At the r2SCAN+rVV10 level, a ferroelectric o-phase (Pca21) Hf0.5Zr0.5O2 (001) layer between two grounded Ti-terminated TiN (111) contacts (8 cation planes thick, ordered alloy, rock-salt TiN strained to fit the film, abrupt single-domain model, polarization counted from cubic fluorite, polarized from bottom to top, with one added O atom in the bottom electrode, one per 79 Å², neutral cell, planes counted from the interface that the polarization points away from) (remark: not checked against measurements; an electrode reconstructed; the defect may be spread over several sites; the film became distorted at an interface) shows an energy shift of the bands in cation layer 7 upon defect formation (EF set to zero) of 0.00 eV and an energy shift of the bands in cation layer 8 upon defect formation (EF set to zero) of 0.01 eV.
At the r2SCAN with semicore states level, a Zn atom (bonded to 4 O at 1.88 to 2.07 Å) in Ga-Zn-O in the amorphous phase (Ga:Zn at. ratio 1:1) (sample 3, generated by quenching, no defect introduced) (remark: such values missed their lab check; a learned potential made the glass) shows a zinc-67 quadrupolar coupling C_Q of 24.4 MHz.
At the r2SCAN with semicore states level, an O atom (bonded to 2 In and 1 Ga at 1.83 to 2.12 Å) in amorphous 1:2:1 indium-gallium-zinc oxide (sample 7, generated by quenching, no defect introduced) (remark: such values missed their lab check; a learned potential made the glass) shows a NQCC C_Q for ¹⁷O of 5.03 MHz.
At the PBEsol on r2SCAN geometries level, a single interstitial La atom in a-Na2Si2O5 (in charge state +3, mean value across supercells) (remark: not checked against measurements; a learned potential made the glass; a saddle is unconfirmed; a lower path may be missing) shows an energy barrier to migrate 10 Å from the most stable site of 3.14 eV.